1. 4H-carborundum (P63mc), substitutional aluminum impurity at the silicon site (Al_Si), 4H polytype, charge 0, spin 1/2, on the hexagonal site of Si, about C1 symmetry, nucleus: C with 3 Si at 1.85 to 1.86 Å and 1 Al at 2.01 Å, with the most spin: HSE (remark: the cell is far too small for this state; sensitive to the k-mesh; rough, as it's sensitive to the k-mesh) ¹³C hyperfine tensor eigenvalue with the smallest absolute value -2.68 MHz, intermediate-magnitude principal value of the ¹³C hyperfine tensor -2.71 MHz, ¹³C hyperfine principal value Azz (largest in magnitude) 33.3 MHz, part of the ¹³C hyperfine constant a_iso due to core-electron spin polarization -13.9 MHz
2. amorphous In-Ga-Zn-O (In:Ga:Zn = 1:3:2), O atom (bonded to 2 Ga and 2 Zn; 3.96 Å from the defect) at an O vacancy holding one H (charge -1; as H on metal; the missing O was bonded to 1 In, 1 Ga and 2 Zn; nearest metals Zn at 1.4 Å, Ga at 1.6 Å, Zn at 2.3 Å, In at 2.4 Å and Ga at 3.4 Å): LAK on r2SCAN geometries (remark: such values missed their lab check; a learned potential made the glass; it may ionize in a larger cell; metals trap two of the electrons, and in HSE06 such forms are almost never as stable as charge +1) C_Q(¹⁷O) 1.25 MHz
3. clean RuAl(110), surface Al atom (bonded to 6 Ru and 3 Al, and to O of the adsorbate; level with the adsorbate-free surface's top heavy atom) beside intact adsorbed OH, surface concentration Γ = 1.00 nm⁻²: r2SCAN ΔSCF on r2SCAN+rVV10 geometries (remark: its lab check passed, but had no case like this; its calibration, in a metal, may not carry over) Al 2p3/2 binding energy (referenced to the Fermi level, calibrated to one measured line) 72.32 eV
4. ferroelectric LiNbO3 (R3c), Cr on Nb's site: HSE (remark: a charge may not be stable; this method missed its lab check on levels) no-phonon line energy for electron trapping by the defect in charge state -1 2.96 eV, relaxation energy E_rel (electron capture, initial charge -1) 1.42 eV, average phonon energy for electron capture in charge state -1 84 meV, HR factor S, lower limit (e⁻ capture, charge state -1) 17.0, classical electron capture barrier ΔEb (initial charge -1) 0.41 eV, emission maximum assuming radiative electron capture by a center of charge -1 1.53 eV
5. single-silanol-terminated (101) surface of α-cristobalite SiO2 with a hydroxyl density of 4.9 nm⁻², etch step (*O)3Si(OCH3) + HF(g) + H2O(g) → (*O)2SiF(OCH3) + *OH + H2O(g) (HF breaking the Si-O back bond, with H2O as the proton's relay), 1.63 nm² surface cell: HSE06-D3(BJ)//r2SCAN+rVV10 with a CCSD(T) cluster correction (remark: not checked against measurements; the product is barely a minimum) E(adsorbed products) − E(separated reactants) -0.09 eV
6. otherwise clean Si(001)-2×1, reaction GeH3* → GeH2* + H* (decomposition of an adsorbed fragment; the group's H moves to a surface Si atom that is three or more bonds from its site, and its Ge atom bonds to a surface Si atom that is two bonds from its site) at the two atoms of one dimer (Ge-GeH3 and Ge-H), 2.36 nm² cell: r2SCAN+rVV10 (remark: a bare dimer is flat rather than buckled in some state) new H-Si bond length in the product 1.49 angstrom, new Ge-Si bond length in the product 2.46 angstrom
7. pristine Ir(111), O atom (bonded to N, and to Ir of the surface) of intact adsorbed N2O, surface concentration Γ = 0.98 nm⁻²: RPBE ΔSCF on r2SCAN+rVV10 geometries (remark: at best metastable, as a reacted form is lower) O 1s binding energy (referenced to the Fermi level, calibrated to one measured line) 530.44 eV
8. a-HfO2 with an OH site density of 6.7 sites/nm², reaction [C6H13S]* + HfCp(NMe2)3 → NMe2* + [C6H13S]Hf(C5H5)(NMe2)2 (HfCp(NMe2)3 = (cyclopentadienyl)tris(dimethylamido)hafnium) at a full inhibitor layer of hexanethiol (bound by HexSH + OH* → C6H13S* + H2O; 4.2 per nm²), less one molecule per cell,, 1.19 nm² supercell: HSE06-D3(BJ)//r2SCAN+rVV10 (remark: not checked against measurements; one patch of a glass that a learned potential made) final-state energy with products adsorbed, relative to reactants at infinite separation -0.92 eV, reaction energy to the fully separated products, referenced to the separated reactants 0.06 eV
9. the gas-phase ion-pair formation e⁻ + SiMe3(NHSiMe3) → SiMe3⁺ + NHSiMe3⁻ + e⁻: CCSD(T)//ωB97X-D3(BJ) (remark: not checked against measurements) thermodynamic energy threshold E_thr at 0 K 9.38 eV
10. formation of Ni(TMEDA)Cl* and AlCl4* from Ni(TMEDA)Cl2* and AlCl3* over Al/Ni-terminated NiAl(110), tmeda: tetramethylethylenediamine: harmonic transition-state theory on r2SCAN+rVV10//rev-vdW-DF2 (remark: the same calculation in rev-vdW-DF2 missed its lab check on barriers; the path may rise further; only an estimate, as no saddle converged; further bonds break past the saddle) log10 of the reverse reaction rate per site in s⁻¹ at unit coverages and 300 °C 7.1
11. gas-phase reaction of RhCl(PF3)2 with N2H4 giving the oxidative-addition product Rh(NH2)2Cl(PF3)2: ωB97X-D3(BJ) (remark: a species has a lower, rearranged form; the path may end in a higher isomer of the product; a species is a high-lying triplet, not what would really form) N···N separation in the product (cleaved bond) 3.86 angstrom, product-state N–N bond order from Mayer analysis (bond broken in the reaction) 0.14, distance between the newly bonded Rh and N atoms in the product 1.94 angstrom, Mayer bond order (MBO) of the newly formed Rh–N bond in the product 1.01, q(Rh) (Hirshfeld, product) 0.30 e
12. low-density non-crystalline InGaZnO4 (mass density 5.53 g/cm³), Zn atom (bonded to 4 O; 3.35 Å from the defect) at an O vacancy holding two H (charge +2; as one H on metal and a hydroxyl; the missing O was bonded to 4 In; nearest metals In at 2.3 Å, In at 2.3 Å, In at 2.3 Å, In at 2.6 Å and Ga at 3.6 Å): r²SCAN (remark: such values missed their lab check; a learned potential made the glass) electric quadrupole interaction constant C_Q(⁶⁷Zn) 24.2 MHz, quadrupolar asymmetry parameter ηQ 0.28
13. bare Rh(111), Cl atom (in CH3AlCl; bonded to Al, and to Rh of the surface) of reacted AlMe2Cl (split into CH3AlCl (on Rh) and CH3 (on Rh)), coverage 1.01 per nm²: r2SCAN on r2SCAN+rVV10 geometries (remark: other products may be lower) ground-state partial charge on Cl from Bader analysis -0.69 e, Bader charge on core-ionised Cl, counting the hole's positive charge -0.09 e, Bader electrons gained by the adsorbate upon core-hole creation (overestimates the charge transfer) 0.53
14. borosilicate glass with an atomic ratio B:Si = 4:15 (modeled as Si30B8O72), reaction Si-O + HF → Si-F + H-O of one molecule with one Si-O bond, scission of a representative 1.63 Å bond, with 4 O around the attacked silicon and 2 Si subtending 126° at the leaving oxygen: r2SCAN on r2SCAN+rVV10 geometries (remark: not checked against measurements; the glass is a bond-switching model) reactant complex energy with respect to the isolated molecule and the empty glass -0.25 eV
15. Cu2O (Pn-3m), P on Cu's site: r²SCAN shortest P–O bond length, q = +2 1.58 angstrom, off-centre displacement of the P atom at charge +2 0.86 angstrom, shortest P–O bond length, q = +1 1.61 angstrom, off-centre displacement of the P atom at charge +1 0.87 angstrom, shortest P–O bond length, q = -1 1.58 angstrom, off-centre displacement of the P atom at charge -1 0.95 angstrom
16. amorphous gallium zinc oxide (1:5 Ga:Zn) with one O replaced by N, O site, originally CN = 3 with r(O–Zn) = 1.88, 1.90 Å and r(O–Ga) = 1.98 Å, EC − EF = 0, w.r.t. ½N2 and ½O2: HSE06 (relaxed in HSE06) (remark: a learned potential made the glass; not checked against measurements, and a related check on crystals missed; one site in one model) defect formation energy, q = 0 4.65 eV
17. gas-phase dissociation GeH2Me⁻ → GeHMe + H⁻: ωB97M-V//ωB97X-D3(BJ) (remark: not checked against measurements) dissociation energy D_0 2.95 eV
18. reactant complex of the gas-phase reaction HfCpCl3 + SiF(OH)(OSiH3)2 → Hf(OSiF(OSiH3)2)CpCl2 + HCl, singlet; second reactant: a molecular model of a silanol beside a fluoride; surface modeled: silica: r2SCAN-D4//ωB97X-D3(BJ) (remark: not checked against measurements) 298 K enthalpy referenced to the isolated reactants -49.5 kJ/mol
19. Mn–Se pair (neutral atoms, isolated), head-on impact, CM-frame energies, lowest electronic state obtained: scalar-relativistic Hartree-Fock (remark: not checked against measurements) closest-approach distance at 1 eV 1.903 angstrom, closest-approach distance at 3 eV 1.791 angstrom, closest-approach distance at 10 eV 1.571 angstrom, closest-approach distance at 30 eV 1.314 angstrom, closest-approach distance at 100 eV 1.030 angstrom, closest-approach distance at 300 eV 0.793 angstrom
20. gas-phase reaction RuCpMe(CO)2 → RuCpMe(CO) + CO: a collision-limit estimate on PBE0-D3(BJ) (remark: not checked against measurements) log10 k∞ (s⁻¹), upper bound, 200 °C -5.9, log10 k∞ (s⁻¹), upper bound, 300 °C -1.6, log10 k∞ (s⁻¹), upper bound, 400 °C 1.4
21. pentatungsten trisilicide (I4/mcm), W-rich by 0.2 at.%: r2SCAN + transition-state theory with r2SCAN vibrations (remark: this method missed its lab check on diffusion in compounds; leaves out a mechanism that could be faster; a lower path may exist) local Arrhenius slope −kB ∂ln D/∂(1/T) at 300 °C for net-transport, non-tracer D of W along c 3.69 eV, log10 of the mass-transport (non-tracer) diffusion coefficient of W along the c axis in cm²/s at 100 °C -50.4, log10 of the mass-transport (non-tracer) diffusion coefficient of W along the c axis in cm²/s at 300 °C -33.1, log10 of the mass-transport (non-tracer) diffusion coefficient of W along the c axis in cm²/s at 400 °C -28.2, frequency factor D0 for net transport of tungsten along c, as distinct from tracer diffusion 0.2 cm²/s, activation volume ΔV* of the net-transport diffusion coefficient of W along c (not the tracer coefficient) 0.62 atomic volumes
22. conversion of adsorbed RuOF4 and adsorbed aluminum into adsorbed RuOF3 and adsorbed AlF on Ru(0001): RPBE//rev-vdW-DF2 (remark: a lower minimum lies just before the saddle; further bonds break past the saddle; the top lies below the separated reactants or products) Ea relative to separately adsorbed reactants -0.71 eV
23. gas-phase reaction Ir(allyl)(cod) + NH3 → Ir(NH2)(cod) + propene, cod: 1,5-cyclooctadiene: ωB97M-V//PBE0-D3(BJ) (remark: not checked against measurements; a species has a lower, rearranged form) ΔH_298K for the reaction 108.8 kJ/mol, Gibbs free energy of reaction at 298 K and 1 bar 95 kJ/mol, Gibbs free energy of reaction at 500 K and 1 bar 86 kJ/mol, Gibbs free energy of reaction at 700 K and 1 bar 78 kJ/mol
24. an O vacancy near the interface of nitrided SiO2 on the polar faces of 4H-SiC, 3.0 Å into the amorphous SiO2 from interface 1, the Si face, (0001), of 4H-SiC against nitrided SiO2, at a site bonded to 2 Si, Fermi level at the VBM of 4H-SiC, against O2 molecules: r²SCAN (remark: one site in one model; a lower state of another sort isn't counted; not checked against measurements) formation energy (q = +2) 3.83 eV